At the HSE level, ZnMgSi [P-62m] shows a density of states within about 0.2 eV of the Fermi energy of 0.247 states/eV per atom.
According to GGA-PBEsol, PtVGe [P21/m] has a density of states within about 0.2 eV of the Fermi energy of 0.515 states/eV per atom.
At the SCAN level, Mn2CrSn [F-43m] shows a density of states within about 0.2 eV of the Fermi energy of 1.131 states/eV per atom, a mean Fermi speed of 2.900 10⁵ m/s, a degree of spin polarisation around E_F of -55.66 % and a largest local magnetic moment (spin contribution) of 3.959 μB.
According to HISS, In [I4/mmm] (-0.8% uniaxial deformation along [110]) has a density of states within about 0.2 eV of the Fermi energy of 0.358 states/eV per atom and a mean Fermi speed of 18.67 10⁵ m/s.
At the PBEsol+SOC level, Al2ZnV [I-4m2] shows a density of states within about 0.2 eV of the Fermi energy of 0.565 states/eV per atom.
According to PBEsol+SOC, Au2Ni4MnMgN2 [I4/mmm] ((100) biaxial strain, ε = -3%) (remark: not the ground state) has a density of states within about 0.2 eV of the Fermi energy of 0.475 states/eV per atom, a largest local magnetic moment (spin contribution) of 3.033 μB and a maximum absolute m_orb over all atomic sites of 0.020 μB.
At the r2SCAN+rVV10 level, Ni2AgMo [I-4m2] (in the MoRuNi2 lattice) shows a density of states within about 0.2 eV of the Fermi energy of 0.967 states/eV per atom, a mean Fermi speed of 2.418 10⁵ m/s and a largest local magnetic moment (spin contribution) of 0.000 μB.
At the rSCAN level, RhTa3 [Fm-3m] shows a density of states within about 0.2 eV of the Fermi energy of 0.469 states/eV per atom and a mean Fermi speed of 3.545 10⁵ m/s.
At the DFT-LDA level, CdInYLa [F-43m] shows a density of states within about 0.2 eV of the Fermi energy of 0.988 states/eV per atom and a mean Fermi speed of 2.390 10⁵ m/s.
According to GGA-PBEsol, PbCu2O3 [Cmmm] has a density of states within about 0.2 eV of the Fermi energy of 0.330 states/eV per atom, a VRH shear modulus G of 38.23 GPa, a modulus of elasticity (Hill average) of 102.5 GPa, a ν_H of 0.341, a longitudinal wave velocity of the polycrystalline aggregate of 4.493 km/s and a S-wave velocity of the polycrystalline material of 2.207 km/s.
At the HSE level, half-Heusler BiCaAu shows a density of states within about 0.2 eV of the Fermi energy of 0.073 states/eV per atom.
At the r2SCAN+rVV10 level, ZnPd2Ba [R-3m] shows a density of states within about 0.2 eV of the Fermi energy of 0.370 states/eV per atom and a mean Fermi speed of 6.700 10⁵ m/s.
According to GGA-PBEsol, HfZr3Pd2 [P4mm] has a density of states within about 0.2 eV of the Fermi energy of 0.657 states/eV per atom, a VRH shear modulus G of 52.76 GPa, a modulus of elasticity (Hill average) of 140.4 GPa, a second-order elastic constant C11 of 215.5 GPa, a second-order elastic constant C12 of 95.62 GPa and a second-order elastic constant C13 of 116.5 GPa.
According to HSE, PtCoSe4 [P2/m] (-3% uniaxial deformation along [010]) has a density of states within about 0.2 eV of the Fermi energy of 0.254 states/eV per atom.
According to r²SCAN, NbLuGe4 [Amm2] (in the LuHfGe4 lattice) has a density of states within about 0.2 eV of the Fermi energy of 0.257 states/eV per atom.
According to BLYP, InTi2Hf3 [Cmmm] has a density of states within about 0.2 eV of the Fermi energy of 1.271 states/eV per atom.
According to DFT-LDA, GaZr3Hf2 [P4/mmm] has a density of states within about 0.2 eV of the Fermi energy of 1.256 states/eV per atom.
At the r2SCAN+rVV10 level, Sc2RuNi [P4/mmm] (at 20 GPa) (remark: doubtful) shows a density of states within about 0.2 eV of the Fermi energy of 0.364 states/eV per atom and a mean Fermi speed of 4.433 10⁵ m/s.
At the DFT-LDA level, CoBa3O6 [C2/m] shows a density of states within about 0.2 eV of the Fermi energy of 0.621 states/eV per atom, a degree of spin polarisation around E_F of -97.39 % and a largest local magnetic moment (spin contribution) of 1.443 μB.
According to GGA-PBEsol, TaHfSi [Ima2] has a density of states within about 0.2 eV of the Fermi energy of 0.532 states/eV per atom, a VRH shear modulus G of 123.5 GPa, a modulus of elasticity (Hill average) of 303.0 GPa, a ν_H of 0.226, a longitudinal wave velocity of the polycrystalline aggregate of 5.239 km/s and a S-wave velocity of the polycrystalline material of 3.116 km/s.
According to GGA-PBEsol, Al7MgBa2 [P-4m2] (remark: doubtful) has a density of states within about 0.2 eV of the Fermi energy of 0.284 states/eV per atom.
At the GGA-PBEsol level, CuBa2O2F2 [I4/mmm] (+3.6% shear, axes [110] and [001]) shows a density of states within about 0.2 eV of the Fermi energy of 0.105 states/eV per atom, an energy relative to the unstrained structure of 1.605 meV per atom and a shear stress σ_s of 0.922 GPa.
According to revTPSS, NbRhNi [I4mm] (on the lattice of NbRhAu) has a density of states within about 0.2 eV of the Fermi energy of 0.677 states/eV per atom and a mean Fermi speed of 2.976 10⁵ m/s.
At the r2SCAN+SOC level, Pt2RhAl [P4/mmm] shows a density of states within about 0.2 eV of the Fermi energy of 0.653 states/eV per atom.